DFT results

Compound; System; Functional; Remark; Nuclear quadrupole interaction constant C_Q(¹¹⁵In) [MHz]; Quadrupolar asymmetry parameter η_Q
am-InGaZnO4; "In atom (bonded to 5 O; 2.90 Å from the defect) at an O vacancy (charge 0; the missing O was bonded to 1 In, 1 Ga and 1 Zn; nearest metals In at 1.8 Å, Zn at 1.9 Å, Ga at 2.3 Å, In at 2.9 Å and In at 3.5 Å)"; r2SCAN; "such values missed their lab check, which had only other elements; a learned potential made the glass"; 268; 0.30